According to ωB97M-V//ωB97X-D3(BJ), dissociative ionization of gaseous Ru(C2H4)(CO)3 by electron impact to give Ru(C2H4)(CO)2 + CO⁺ + 2 e⁻ (remark: not checked against measurements) has a thermochemical threshold energy at 0 K of 15.68 eV.
At the CCSD(T)//ωB97X-D3(BJ) level, the gas-phase dissociation Ge(vinyl) → Ge + C2H3 (remark: not checked against measurements; an atom's spin-orbit lowering may be too small) shows a bond dissociation energy at 0 K of 2.99 eV.
At the HSE06 on r²SCAN geometries level, a Zn atom (bonded to 4 O; 3.87 Å from the defect) at an O vacancy holding two H (charge 0; as two H on metals; the missing O was bonded to 3 In and 1 Zn; nearest metals In at 1.8 Å, Zn at 2.0 Å, In at 2.2 Å, In at 2.6 Å and Ga at 3.5 Å) in amorphous-phase InGaZnO4 (remark: such values missed their lab check; a learned potential made the glass; includes a lasting rearrangement of the glass) shows a quadrupole coupling C_Q of ⁶⁷Zn of 27.0 MHz.
At the rev-vdW-DF2 level, the band of the O-H stretch of hydrogen-bonded OH bonded to Si (the higher in wavenumber of 2 such; 2 modes per cell) at the reacting site after the step O-H* + SiMe3Cl → O-SiMe3* + HCl on amorphous SiO2 with a surface OH density of 4.1 nm⁻² (1.5 nm² cell) (remark: not checked against measurements; one small patch, and a learned potential made the glass; the product may have lower forms) shows an infrared intensity (per cell, field normal to the surface) of 24 km/mol.
At the LDA level, polar o-HfO2 with 6.25% of the cations replaced by Y and 1.56% of the O sites left vacant as compensation ((111) film at +3% biaxial strain, one quasi-random Hf30Y2O63 cell) (remark: not checked against measurements) shows a mean static permittivity (at fixed strain) of 26.6, a static permittivity normal to the film (at fixed strain) of 24.7, a mean optical permittivity of 5.07, a static permittivity along the long axis a (at fixed strain) of 21.2, a static permittivity along b (at fixed strain) of 28.2 and a static permittivity along the polar axis c (at fixed strain) of 30.5.
At the ωB97M-V//ωB97X-D3(BJ) level, the gas-phase dissociation RuCp(SiH3)(CO)⁺ → RuCp(CO) + SiH3⁺ (remark: not checked against measurements) shows a dissociation energy at 0 K of 4.26 eV.
According to ωB97X-V, an intermediate in the gas-phase formation of MoHBr3 and BH2Br from MoBr4 and BH3 via ligand exchange (triplet, with both the old and the new bonds) has a B-Br distance (bond that the reaction forms) of 2.03 Å and a B-Br Mayer bond order (bond that the reaction forms) of 0.95.
According to RPBE//rev-vdW-DF2, scission of surface-bound RhCl(CO)2 into surface-bound RhCl(CO) and CO on Rh(111) predosed with B to 23.8 atoms/nm² (1.01 nm² cell) (remark: the layer has a lower arrangement that the search missed; the barrier may be too high, as the path starts above the reactants' lowest state; the surface itself rearranges; the layer rearranges into a lower form than its reference) has an energy of the transition state relative to the gas-phase reactant of -2.21 eV and an energy of the transition state less that on the clean surface, both relative to the gas of -0.54 eV.
According to DD-PBE0 on HSE06 geometries, a C_Si-H_i pair in 4H-silicon carbide (4H polytype, charge 0, spin 1/2, on the hexagonal site of Si, about Cs symmetry, nucleus: Si with 4 C at 1.88 to 1.94 Å, 3.05 Å from the atom with the most spin, mean of 2 alike) (remark: the isotropic part lacks core polarization) has an isotropic ²⁹Si hyperfine coupling a of -23.1 MHz and an axial ²⁹Si hyperfine coupling b (A∥ = a + 2b) of -1.63 MHz.
At the scalar-relativistic r²SCAN level, a pair of neutral Zn and Hg atoms in vacuum (lowest electronic state found, spin-unrestricted) shows a net number of unpaired spins (0.35 Å apart) of 2, a net number of unpaired spins (0.4 Å apart) of 2, a net number of unpaired spins (0.45 Å apart) of 2, a net number of unpaired spins (0.5 Å apart) of 2, a net number of unpaired spins (0.6 Å apart) of 2 and a net number of unpaired spins (0.7 Å apart) of 2.
At the CCSD(T)//ωB97X-D3(BJ) level, gaseous TiBr2 (name: titanium dibromide) shows a vertical ionization energy of 8.35 eV.
At the rev-vdW-DF2 on r²SCAN+rVV10 geometries level, one He atom in amorphous carbon hydrogenated to 36 at.% H (model composition C96H54) (remark: not checked against measurements; the glass is a bond-switching model) shows a barrier to permeation (highest point of the easiest path through the glass, relative to the free gas, median over 5 cells) of 0.51 eV and a barrier to diffusion (highest point of the easiest path through the glass, relative to the lowest site, median over 5 cells) of 0.55 eV.
At the HSE06 on r²SCAN geometries level, an O atom (bonded to 3 In; 2.56 Å from the defect) at interstitial H (charge -1; as a hydroxyl; nearest metals In at 2.4 Å, In at 2.5 Å, In at 2.8 Å, In at 2.9 Å and In at 2.9 Å) in amorphous In-Ga-Zn oxide (In:Ga:Zn = 4:1:1) (remark: such values missed their lab check; a learned potential made the glass; it may ionize in a larger cell; metals trap two of the electrons, and in HSE06 such forms are almost never as stable as charge +1; includes a lasting rearrangement of the glass) shows a quadrupole coupling C_Q of ¹⁷O of 4.68 MHz.
At the r²SCAN+rVV10 level, an N atom (bonded to H and 2 C, and to Ti of the surface) of intact adsorbed pyrrole on bare, unpassivated (001) surface of the C54 polymorph of TiSi2 (coverage 0.64 per nm²) (remark: the thin slab distorts; the surface is metastable, as it has a lower form) shows a bond length N-H of 1.02 Å, a shortest bond length N-C of 1.44 Å, a longest bond length N-C of 1.51 Å, a bond length N-Ti (to the surface) of 2.24 Å and a height above the adsorbate-free surface's top heavy atom of 2.1 Å.
At the PBE0-D3(BJ)//ωB97X-D3(BJ) level, dissociative electron attachment to gas-phase MoH2Cl2 yielding MoH2Cl⁻ + Cl (remark: not checked against measurements) shows a thermochemical threshold energy at 0 K of 2.03 eV.
At the r²SCAN+rVV10 level, the reaction BH3(g) → BH2* + H* (dissociative adsorption) at the two atoms of one dimer (bare Ge and bare Ge) on clean Si(001)-(2×1) with a top layer of Ge (2.36 nm² cell) (remark: not checked against measurements) shows an adsorption energy before reaction (negative if bound) of -1.52 eV and a reaction energy (from the separated reactants to the product) of -1.50 eV.
At the RPBE level, Br2 adsorbed on TiN(111), with a full layer of NH in the places of the next N (coverage 1.08 per nm², reacted: split into Br (on Ti) and Br (unbound), 1 Br-Br bond opened) (remark: not checked against measurements; an idealized termination) shows a reactive adsorption energy from the gas (negative if exothermic) of -1.88 eV.
At the r²SCAN level, a (Ga2Al)≡N• dangling bond near the SiO2/polar Al0.25Ga0.75N interfaces (0.8 Å into the Al0.25Ga0.75N from interface 2, the N face, (000-1), of Al0.25Ga0.75N against SiO2, total charge 0, reaction: N• + H2 → N-H + H) (remark: one path at one site in one model; not checked against measurements) shows a reverse barrier of 0.68 eV.
According to r²SCAN, an In atom (bonded to 6 O at 2.07 to 2.44 Å) in amorphous In-Ga-Zn oxide (In:Ga:Zn = 2:2:1) (defect-free, quenched sample 4) (remark: such values missed their lab check, which had only other elements; a learned potential made the glass) has a quadrupole coupling C_Q of ¹¹⁵In of 376 MHz and a field-gradient asymmetry η of 0.18.
According to RPBE at r²SCAN's lattice, a C_O-Nb_Hf pair in baddeleyite-type hafnium dioxide (charge +2, at a 3-fold site of O, C1 symmetry, local vibrational mode: the only one, mainly a stretch of O-C) (remark: its lab check passed, but had no case like this) has a harmonic wavenumber of 960 cm-1.
According to ωB97M-V/SMD//B3LYP-D4, aqueous-phase rupture of the Si–O linkage in Si(OSiH3)F2-OSiH3, a cluster mimicking SiO2, by OH⁻ in the presence of N(CH3)4⁺ (3 further explicit waters, etchant at 1 mol/L, its parts already together, associative path) (remark: this method missed its lab check) has a Gibbs energy of the reactant complex relative to the separated reactants (25 °C) of 23.2 kJ/mol, a Gibbs energy of the first transition state relative to the separated reactants (Si-O forms and H transfer, 25 °C) of 34.9 kJ/mol, a Gibbs energy of the intermediate relative to the separated reactants (adduct, 25 °C) of -61.8 kJ/mol, a Gibbs energy of the second transition state relative to the separated reactants (Si-O breaks, 25 °C) of 3.8 kJ/mol and a Gibbs energy of the product complex relative to the separated reactants (25 °C) of -52.2 kJ/mol.
At the PBEsol + Landauer transport level, C at the Σ17 (530)[001] symmetric tilt grain boundary in bcc Mo (interstitial, 3.46 solute atoms per nm²) (remark: the same calculation in r2SCAN missed its lab check on pure metals' clean boundaries; the solute changed the boundary's structure; may not be converged) shows a specific resistance added to the clean boundary's of -0.015 fΩ m², a specific resistance of 0.796 fΩ m², a mean electron reflection probability of 49.6 % and a Landauer conductance per area of 0.6231 ×10¹⁵ S/m².
At the r²SCAN+rVV10 level, a free-standing (100) film of 4 cation layers cut from polar orthorhombic (Pca21) ZrO2 (polar axis c, with 2 H2O taken up on each face per 26 Å² cell) (remark: not checked against measurements; sensitive to the arrangement of H) shows a magnitude of the difference between its faces' vacuum levels of 0.01 eV and a change in ionisation energy from the bare film (from the bulk band edge, mean of both faces) of -1.60 eV.
At the r²SCAN level, a V_Se-V_Se pair in 2H-tungsten diselenide (2H polytype, at the measured lattice, charge 0) (remark: the vacancy's electrons may be shared out unevenly) shows a Bader charge of W (mean over 3 atoms 1.6 Å from the defect's centre) of 0.75 e, a Bader charge of Se (mean over 2 atoms 3.5 Å from the defect's centre) of -0.54 e, a Bader charge of Se (mean over 10 atoms 3.6 Å from the defect's centre) of -0.54 e and a Bader charge of Se (one atom 5.2 Å from the defect's centre) of -0.54 e.